- BrF5 (Cmc21, #36): G0W0+BSE Eb (lowest direct exciton) 3.191 eV, lowest optically allowed excitonic transition energy 4.543 eV, refractive index at λ = 589 nm from the Bethe–Salpeter equation 1.560
- tetragonal BaO2 (I4/mmm), -4.5% biaxial strain in the (110) plane, other dimensions held: G0W0+BSE Eb (lowest direct exciton) 0.558 eV, refractive index at λ = 589 nm from the Bethe–Salpeter equation 1.901 [expt.: unstrained BaO2 (I4/mmm): refractive index 1.85 (at 589 nm, greatest principal value)]
- cristobalite-type PNO (I212121, #24): HSE06+BSE Eb (lowest direct exciton) 0.975 eV, lowest optically allowed excitonic transition energy 6.258 eV, refractive index at λ = 589 nm from the Bethe–Salpeter equation 1.833
- HfMgO3 (R-3, #148): HSE06+BSE Eb (lowest direct exciton) 0.995 eV, lowest optically allowed excitonic transition energy 5.380 eV, refractive index at λ = 589 nm from the Bethe–Salpeter equation 2.077
- rock salt CaO (Fm-3m, #225), [110]–[001] shear strain: +4.5%: HSE06+BSE Eb (lowest direct exciton) 0.478 eV, lowest optically allowed excitonic transition energy 5.059 eV, refractive index at λ = 589 nm from the Bethe–Salpeter equation 2.026 [expt.: unstrained CaO (cubic, Fm-3m): refractive index 1.838 (at 589 nm, 298 K)]
- Li3H3I2ClBr3 (Cm): HSE06+BSE Eb (lowest direct exciton) 1.462 eV, lowest optically allowed excitonic transition energy 4.038 eV, refractive index at λ = 589 nm from the Bethe–Salpeter equation 1.939
- HBr phase III (Cmc21), at 1 GPa: HSE06+BSE Eb (lowest direct exciton) 1.366 eV, lowest optically allowed excitonic transition energy 5.271 eV, refractive index at λ = 589 nm from the Bethe–Salpeter equation 1.908
- VScO4 (Cmcm, #63): HSE06+BSE Eb (lowest direct exciton) 0.968 eV, lowest optically allowed excitonic transition energy 3.822 eV, refractive index at λ = 589 nm from the Bethe–Salpeter equation 2.190
- SnTiBa2O6 (Fm-3m, #225): HSE06+BSE Eb (lowest direct exciton) 0.987 eV, refractive index at λ = 589 nm from the Bethe–Salpeter equation 2.263
- GaAlSrB2O7 (R3, #146): HSE06+BSE Eb (lowest direct exciton) 1.355 eV, lowest optically allowed excitonic transition energy 4.781 eV, refractive index at λ = 589 nm from the Bethe–Salpeter equation 1.658
- HfZnF6 (Fm-3m, #225): HSE06+BSE Eb (lowest direct exciton) 3.252 eV, lowest optically allowed excitonic transition energy 7.430 eV, refractive index at λ = 589 nm from the Bethe–Salpeter equation 1.511
- LiNbO3-type TiZnO3 (R3c, #161), uniaxial strain ε = +1.6% along [1-100]: HSE06+BSE Eb (lowest direct exciton) 0.433 eV, refractive index at λ = 589 nm from the Bethe–Salpeter equation 2.446
- Zr2N2O (I4/mmm, #139): HSE06+BSE Eb (lowest direct exciton) 0.292 eV, lowest optically allowed excitonic transition energy 2.759 eV, refractive index at λ = 589 nm from the Bethe–Salpeter equation 2.564
- pyrochlore Sc2Si2O7 (Fd-3m, #227), external pressure of 2 GPa: HSE06+BSE Eb (lowest direct exciton) 0.797 eV, lowest optically allowed excitonic transition energy 5.132 eV, refractive index at λ = 589 nm from the Bethe–Salpeter equation 2.064 [expt.: Sc2Si2O7 (thortveitite, C2/m) at ambient pressure: refractive index 1.793 (single crystal, at 589 nm, middle principal value)]
- AlBN2 (Cm), -0.5% biaxial strain in the (100) plane: HSE06+BSE Eb (lowest direct exciton) 0.427 eV, lowest optically allowed excitonic transition energy 4.510 eV, refractive index at λ = 589 nm from the Bethe–Salpeter equation 2.316
- YLaO3 (P3m1, #156), -1.5% isotropic strain within the (0001) plane: HSE06+BSE (remark: doubtful) Eb (lowest direct exciton) 0.666 eV, lowest optically allowed excitonic transition energy 5.333 eV, refractive index at λ = 589 nm from the Bethe–Salpeter equation 2.193